DFT results

amorphous SiO2 film surface with an areal OH density of 4.1/nm², tetrakis(ethylmethylamido)hafnium adsorbed on a full inhibitor layer of (dimethylamino)trimethylsilane (bound by SiMe3(NMe2) + H* → SiC3H9* + C2H7N; 2.8 per nm²), less one molecule per cell,, 1.45 nm² periodic slab model by optB88-vdW//r²SCAN+rVV10 (remark: not checked against measurements; one patch of a glass that a learned potential made; the slab has a lower form) → molecular E_ads, negative for exothermic adsorption -1.19 eV
a-Si3N4 surface bearing 4.3 NH2 groups and 4.3 NH groups per nm², (cyclopentadienyl)tris(dimethylamido)hafnium adsorbed, 1.16 nm² periodic slab model by r²SCAN+rVV10 (remark: not checked against measurements; a lower, reacted state exists; one patch of a glass that a learned potential made; the slab has a lower form) → molecular E_ads, negative for exothermic adsorption -1.09 eV
bare W(110) slab, bis(ethylbenzene)molybdenum adsorbed on a full inhibitor layer of pyridine (bound by pyridine → C5H4N* + ½ H2; 4.7 per nm²), less one molecule per cell,, 1.48 nm² periodic slab model by optB88-vdW//r²SCAN+rVV10 (remark: not checked against measurements; a structure isn't fully relaxed) → molecular E_ads, negative for exothermic adsorption -1.28 eV
bare Ru(0001) slab, MoF6 adsorbed, 1.01 nm² periodic slab model by rev-vdW-DF2//r²SCAN+rVV10 (remark: this method missed its lab check on desorption) → molecular E_ads, negative for exothermic adsorption -1.50 eV
amorphous Al2O3 film surface with an areal OH density of 7.2/nm², tetrakis(ethylmethylamido)hafnium adsorbed, 2.22 nm² periodic slab model by r²SCAN+rVV10 (remark: not checked against measurements; includes a surface proton's move; one patch of a glass that a learned potential made; the slab has a lower form) → molecular E_ads, negative for exothermic adsorption -1.67 eV